First-principles data

A complex of substitutional manganese on the gallium site and a native nitrogen interstitial in α-gallium(III) nitride (charge -1, spin 2, about Cs symmetry, nucleus: Ga with 4 N at 1.85 to 1.94 Å, 3.36 Å from the atom with the most spin, mean of 2 alike) was studied in DD-PBE0 on HSE06 geometries, where its ⁶⁹Ga quadrupole coupling constant equals -15.7 MHz and its integrated spin magnetization in the atom's Voronoi volume equals 0.003 electrons.